Task: estimate the PBE+D3(BJ) result for a 2D sheet of TiVTe₄ (space group P2/m, monoclinic) (1 monolayer).
Answer: WF 4.71 eV